alpha-quartz BeF2, +2.25% shear, axes [11-20] and [0001] | DFT (r2SCAN) | strain-induced change in total energy 0.458 meV atom⁻¹ | shearing stress 0.785 GPa
LaYScAlO6 (R3), +2.4% biaxial strain in the (10-10) plane, other dimensions held | DFT (r2SCAN) | strain-induced change in total energy 14.70 meV atom⁻¹ | average of the two in-plane principal stresses (tension taken as positive) 8.256 GPa
B1 BaSe, under biaxial strain of +2.4% in the (001) plane, other dimensions fixed | MACE-MPA-0 (machine-learned potential) | strain-induced change in total energy 12.40 meV atom⁻¹ | average of the two in-plane principal stresses (tension taken as positive) 2.056 GPa
Cd2HgTe3 (I-4m2), -2.4% biaxial strain in the (001) plane, other dimensions held | PET-OMAD-S (machine-learned potential) | strain-induced change in total energy 11.18 meV atom⁻¹ | average of the two in-plane principal stresses (tension taken as positive) -2.303 GPa
Li2TaNbO6 (R-3), +3.38% shear, axes [11-20] and [1-100] | DFT (PBE) | strain-induced change in total energy 4.147 meV atom⁻¹ | shearing stress 3.613 GPa
LaPd2 (P6/mmm), -2% equibiaxial strain in (0001) | DFT (PBEsol) (remark: doubtful) | strain-induced change in total energy 10.74 meV atom⁻¹
InGaAs2 (Cm), +2.4% axial strain along [100] at fixed cross-section | DFT (PBE) | strain-induced change in total energy 4.563 meV atom⁻¹ | uniaxial tensile stress (negative in compression) 2.319 GPa
Ru2GeSi (P4/mmm), +2% biaxial strain in the (110) plane, other dimensions held | MACE-MPA-0 (machine-learned potential) | strain-induced change in total energy 18.24 meV atom⁻¹ | average of the two in-plane principal stresses (tension taken as positive) 10.20 GPa
PbSi2C3 (P63mc), -1.5% equibiaxial strain in (11-20) | DFT (PBEsol) | strain-induced change in total energy 7.537 meV atom⁻¹ | average of the two in-plane principal stresses (tension taken as positive) -6.324 GPa
Ga3AsSb2 (Imm2), -2.4% axial strain along [100] at fixed cross-section | DFT (PBE) | strain-induced change in total energy 5.062 meV atom⁻¹ | uniaxial tensile stress (negative in compression) -2.488 GPa
In2SeS, two-dimensional crystal, ε_biax = +1.2% in plane | DFT (LDA) | strain-induced change in total energy 2.034 meV atom⁻¹ | average in-plane stress σ2D (+ tensile, − compressive) 0.918 N/m
antifluorite Mg2Pb, +2% axial strain along [110] at fixed cross-section | PET-OMat-S (machine-learned potential) | strain-induced change in total energy 2.178 meV atom⁻¹ | uniaxial tensile stress (negative in compression) 1.273 GPa